DFT results

SnSb<sub>3</sub> (space group Pmm2, no. 25), As at the Sb position (next to 2 Sb and 4 Sn), on 1 of 24 sublattice sites
functional: PBEsol
N(E) within ~0.4 eV of E<sub>F</sub>: 0.475 states/eV per atom

Sc<sub>2</sub>Ru<sub>3</sub>Al (space group Cmmm, no. 65)
functional: PET-MAD-S 1.6 (machine-learned potential)
E<sub>form</sub>: -0.61 eV atom⁻¹

CaHfV2O8 (space group I-4m2), (100) surface, 7.0 Å film
functional: PBEsol+U
ionization potential (IP): 7.33 eV

La<sub>4</sub>Sc (110) (space group I4/mmm, no. 139), slab thickness = 10.2 Å
functional: r2SCAN
surface energy: 0.81 J/m2